DFT results

Formula, Case, Method, Remark, "Calculated Ge p gap-level centroid, E − E_VBM [eV]", "Calculated low-energy edge of the Ge p gap level, E − E_V [eV]", Calculated upper edge of the Ge p gap level relative to the VBM [eV], Occupancy f of the Ge-p gap level [%], "Ge p gap level, fraction on Ge [%]"
AlP (F-43m) with Ge on 6.25% of the P sites (1.5×10²¹ cm⁻³), "periodic array of neutral dopants, at the undoped r2SCAN lattice, no spin-orbit coupling", LAK on r²SCAN geometries, not checked against measurements; its carriers are neither clearly free nor bound; the valence band edge is ill-defined, 0.12, -0.14, 0.43, 87, 34